First-principles data

Compound; Symmetry; System; Functional; Remark; Result
ZrSiO4; I41/amd; Rh on Si's site; DD-RSH-CAM; -; "Rh–O nearest-neighbour bond length for charge -1 1.89 Å; off-center displacement of Rh (charge state -1) 0.31 Å; Rh–O nearest-neighbour bond length for charge -2 1.91 Å; off-center displacement of Rh (charge state -2) 0.57 Å; Rh–O nearest-neighbour bond length for charge -3 1.99 Å; off-center displacement of Rh (charge state -3) 0.71 Å"
pristine NiAl(110); -; ordered monolayer of the phosphonic acid C6H7O3P (R-PO(OH)2 → RPO3* + H2, R = phenyl), 4.33 molecules per nm², 2 per cell; rev-vdW-DF2; not checked against measurements; "grafting energy per molecule from the vapour onto the ungrafted surface (favourable when negative) -2.53 eV; SAM formation energy per area vs the unfunctionalized surface and gas-phase precursor (favorable when negative) -11.0 eV/nm²; work function of the bare surface 4.92 eV"